Simulation summary

LaFBr2 [P63/mmc] by DFT-LDA => energy of formation -3.07 eV/atom
LiK2BiF6 [R-3] by r²SCAN => energy of formation -2.85 eV/atom
TiNbMoSi5 (titanium niobium molybdenum silicide) [P4/mmm] by PET-OMat-S (machine-learned potential) (remark: doubtful: it relaxed to a cell whose proportions differ from the given one's by over 8%) => energy of formation -0.03 eV/atom
CaIr2SiGe [I4mm] by GGA-PBEsol => energy of formation -0.82 eV/atom
CsMgSb [P4/nmm] by SCAN (remark: doubtful: it includes the strain energy of another functional's geometry) => energy of formation -0.68 eV/atom
intermetallic PdAuAgSn2 [P3m1] by GGA-PBEsol => energy of formation -0.18 eV/atom
Sc6Ga2C (scandium gallium carbide) [Fm-3m] by r²SCAN => energy of formation -0.61 eV/atom
AsScSeTe2 [R-3m] by DFT-LDA (remark: doubtful: it includes the strain energy of another functional's geometry) => energy of formation -0.68 eV/atom
beta1-trinickel silicide by r²SCAN => energy of formation -0.44 eV/atom; vs lab value: formation enthalpy -149.1 kJ/mol (298 K)
intermetallic LaAg2Al3 [P6/mmm] by HSE (remark: doubtful: it includes the strain energy of another functional's geometry) => energy of formation -0.44 eV/atom
Li6BiSb (lithium bismuth antimonide) [P4/mmm], superlattice, 1/1 stacking by GGA-PBEsol => energy of formation -0.61 eV/atom
Zn2Mg2STe3 [Pm] by WC (remark: doubtful: it includes the strain energy of another functional's geometry) => energy of formation -0.64 eV/atom